Simulation summary

1. CuAgSb₂O₄ (Pmn2₁): HSE06 hybrid DFT calculated electronic band gap 1.27 eV
2. C₅₂H₄₆O₄ (P-1): HSE06+D3(BJ) calculated electronic band gap 2.61 eV
3. Pt₂Ge₂SSe₃ (I4/mmm), P = 4 GPa: HSE06 hybrid DFT calculated electronic band gap 0.00 eV
4. gamma-lead tetragermanate, under uniaxial strain of +3.6% in the [100] direction: GW (G₀W₀@r2SCAN) (remark: doubtful: the k-points may have missed a band edge, or a crossing of bands) calculated electronic band gap 5.46 eV